Calculated properties

Q: What does r2SCAN give for an O vacancy with added H near the interface of Al2O3 on As-terminated GaAs(001) (1.8 Å into the amorphous Al2O3 from interface 1, the upper As-terminated (001) face of GaAs against Al2O3) (remark: one site in one model; shallow levels aren't counted)?
A: The stable charge state q at EF = EV (GaAs) is 1 e and the q(EF = E_CBM), GaAs is -1 e.